{"formula": "orthorhombic Zn₁₅GeF₃₂", "sg": "Cmmm, no. 65", "case": "ISPIN = 1", "xc": "r2SCAN+rVV10", "V/N [Å³/atom]": 12}
{"formula": "monoclinic Y₅Al₁₂GeN₁₈", "sg": "Pm, no. 6", "case": "ISPIN = 1", "xc": "r2SCANh", "V/N [Å³/atom]": 12}
{"formula": "tetragonal NaLi₃Mg₄Sb₄O₁₆", "sg": "I4̄2d, no. 122", "xc": "r²SCAN", "V/N [Å³/atom]": 12}
{"formula": "triclinic Mn₇W(PO₄)₁₂", "sg": "P1, no. 1", "xc": "r²SCAN", "heat of formation [eV/atom]": -2.1}
{"formula": "orthorhombic Ti₁₂V₂Mo₂N₁₅", "sg": "Immm, no. 71", "xc": "r²SCAN", "magnetic moment [μB/atom]": 0.0}
{"formula": "Ni3Cu2", "sg": "C2/m", "xc": "PBEsol", "V/N [Å³/atom]": 11}
{"formula": "trigonal GdIn₃Ga₈F₃₆", "sg": "P3̄, no. 147", "xc": "r²SCAN", "mass density [g/cc]": 4.45, "E_hull (compound itself excluded from the hull) [meV per atom]": 27, "atomization energy per atom [eV/atom]": 4.35}
{"formula": "monoclinic Th₃As₅S", "sg": "C2/m, no. 12", "case": "(001) facet", "xc": "RPBE", "OH adsorption energy using the revised PBE functional of Hammer, Hansen and Nørskov [eV]": -0.12, "RPBE-calculated ΔE_ads(H) − ΔE_ads(OH) [eV]": 0.11}
{"formula": "HfMo3C3", "sg": "Pm-3m", "case": "(100) surface", "xc": "RPBE", "ΔE_N (RPBE) [eV]": -1.31}
{"formula": "orthorhombic Y₂SiO₄Se", "sg": "Pbcm, no. 57", "xc": "the study of doping limits (r2SCAN, against HSE06's band edges)", "p-type Fermi-level pinning energy above the valence-band maximum [eV]": -0.15}
{"formula": "rhombohedral AgAsS₂", "sg": "R3̄, no. 148", "expt.": "density 4.7 g/cm³ (trechmannite)", "xc": "r2SCAN+rVV10", "mass density [g/cc]": 4.82, "E_hull (compound itself excluded from the hull) [meV per atom]": -15, "atomization energy per atom [eV/atom]": 3.27}
{"formula": "cubic ScMgPt₂", "sg": "Fm3̄m, no. 225", "case": "(110) facet", "xc": "r²SCAN", "surface formation energy [J/m2]": 1.3}
{"formula": "rhombohedral Ag₃ScSb₂S₆", "sg": "R3, no. 146", "xc": "r2SCAN+rVV10", "bulk modulus [GPa]": 31}
{"formula": "tetragonal Hf₄Zr₂SiN₈", "sg": "I4/mmm, no. 139", "xc": "r²SCAN", "magnetic moment [μB/atom]": 0.0}
{"formula": "trigonal Hg₃(BF₄)AsS", "sg": "P3m1, no. 156", "xc": "r2SCAN+rVV10", "V/N [Å³/atom]": 19}
{"formula": "triclinic NaCr₄Ru(CO)₂₀(C₂HNF₂)₃(CN)F₂", "sg": "P1, no. 1", "xc": "r2SCAN+rVV10", "V/N [Å³/atom]": 14}